Computed values

DFT (r2SCAN) run on Ca12Bi8Sc11NbS16 (space group P-3m1, #164), (01-12)-oriented surface (remark: on the Ca6Bi4Sc3NbS8 side of (01−12), next to Nb) finished: final-state energy for H2 dissociation onto adjacent sites (r2SCAN) = 0.04 eV